| crystal | space group | case | theory | remark | result |
|---|---|---|---|---|---|
| CaPS₃ | R3̄ | uniaxial [11̄00] strain of +1.5% | PET-OMat-S+D3(BJ) (machine-learned potential) | - | strain energy Es 0.841 meV atom⁻¹; uniaxial stress (tension positive) 0.812 GPa |
| MgV₂O₅ | Cmcm | uniaxial [001] strain of +2.4% | PET-OMat-S (machine-learned potential) | - | strain energy Es 2.100 meV atom⁻¹; uniaxial stress (tension positive) 2.164 GPa |
| Sb₂STe₂ | P2/m | uniaxial [010] strain of +2% | rev-vdW-DF2 | - | strain energy Es 1.964 meV atom⁻¹; uniaxial stress (tension positive) 1.037 GPa |
| HfZr2S3Se3 | R3 | -0.5% uniaxial strain along [11-20] | PET-MAD-S 1.6+D3(BJ) (machine-learned potential) | - | strain energy Es 0.173 meV atom⁻¹; uniaxial stress (tension positive) -0.605 GPa |
| Zr₄S₂Se₅Te | P3m1 | (0001)-plane biaxial strain: +1.5%, cell clamped out of plane | r2SCAN+D3(BJ) | - | strain energy Es 4.802 meV atom⁻¹; average in-plane stress (tensile positive) 2.020 GPa |
| Cu₃Ni₃Sn₂ | Pm | (010)-plane biaxial strain: +1.2% | PET-MAD-S 1.6 (machine-learned potential) | - | strain energy Es 2.578 meV atom⁻¹; average in-plane stress (tensile positive) 2.550 GPa |
| Ba3SSe2 | P-3m1 | +2% biaxial strain in the (11-20) plane, other dimensions held | DFT (PBEsol) | - | strain energy Es 7.543 meV atom⁻¹; average in-plane stress (tensile positive) 1.798 GPa |
| cubic KTaO₃ | - | shear strain of +2.25% between the [110] and [001] directions | DFT-LDA | - | strain energy Es 1.980 meV atom⁻¹; shearing stress 2.305 GPa |
| Cu₃TaS₃Te | R3m | uniaxial [11̄00] strain of -2% | MACE-MPA-0 (machine-learned potential) | - | strain energy Es 1.484 meV atom⁻¹; uniaxial stress (tension positive) -1.036 GPa |
| A15 Mo3Si | Pm-3n | -3% biaxial strain in the (001) plane | r2SCAN meta-GGA | - | strain energy Es 50.86 meV atom⁻¹; average in-plane stress (tensile positive) -19.43 GPa |
| Ru₂PtPdNi₄ | Pmm2 | (010)-plane biaxial strain: +2% | PET-OMAD-S (machine-learned potential) | - | strain energy Es 8.776 meV atom⁻¹; average in-plane stress (tensile positive) 5.508 GPa |
| SrZrO₃ | Cmcm | shear strain of +3.6% between the [100] and [001] directions | DFT (PBEsol) | - | strain energy Es 4.623 meV atom⁻¹; shearing stress 2.985 GPa |
| Na₃Ag₃As₂ | R3̄m | uniaxial [11̄00] strain of +1.2% | DFT (PBEsol) | - | strain energy Es 0.291 meV atom⁻¹; uniaxial stress (tension positive) 0.407 GPa |
| FeCoNi₆ | Cmcm | (010)-plane biaxial strain: -0.5% | MEAM (force field) | - | strain energy Es 0.415 meV atom⁻¹; average in-plane stress (tensile positive) -1.201 GPa |
| Pb₅CdSe₃Te₃ | P3m1 | (112̄0)-plane biaxial strain: -4.5%, cell clamped out of plane | r2SCAN meta-GGA | doubtful: two programs disagree under PBEsol | strain energy Es 49.75 meV atom⁻¹ |
| cubic TiS₂ | Fd3̄m | (110)-plane biaxial strain: +2%, cell clamped out of plane | r2SCAN-L | - | strain energy Es 5.204 meV atom⁻¹; average in-plane stress (tensile positive) 2.415 GPa |